Computed values

| Formula | System | Method | Net spin on all the Ge atoms [electrons] | Net spin on all the N atoms [electrons] | Net spin on all the O atoms [electrons] |
|---|---|---|---|---|---|
| hexagonal germanium dioxide | N–N complex (NO–NO), spin-1/2 center with charge +1 and roughly C1 symmetry | DD-PBE0 on HSE06 geometries | 0.01 | 0.95 | 0.04 |